DFT results

## amorphous HfO2 with 6.7 OH per nm², then modified (added HCl: 0.8 per nm²), recoil ejection of Cl from the surface, outward normal impulse on the chlorine atom, bound to 1 surface hafnium atom and recessed 1.27 Å from the highest atom, 1.19 nm² simulation cell at 0 K
RPBE on r2SCAN geometries results
remark: not checked against measurements; a learned potential made the glass
E_removal (neutral Cl to infinite separation, unrelaxed): 5.27 eV